Simulation summary

compound & symmetry & case & method & valence band maximum below the vacuum level [eV] \\
\hline
KAuS3 (001) surface & C2/c & d_slab = 3.4 Å & DFT-r2SCAN & 5.19 \\